formula  symmetry  system  functional  result
BaScN₃  Pm3̄m  -  r2SCAN+SOC  volume 16 Å³ per atom
TiRhCu4  F-43m  -  GGA-PBEsol  volume 12 Å³ per atom
MoRh₂Al₃  P4/mmm  -  r²SCAN  volume 14 Å³ per atom
HfTiCr₄  F4̄3m  superlattice period 1 + 1  r²SCAN  density of states within about 0.4 eV of the Fermi level 0.621 states/eV per atom; shear modulus (Hill average) 72.89 GPa; Young's modulus (Hill average) 195.7 GPa; Poisson's ratio (Hill average) 0.342; longitudinal speed of sound in a polycrystal 5.936 km/s; transverse speed of sound in a polycrystal 2.908 km/s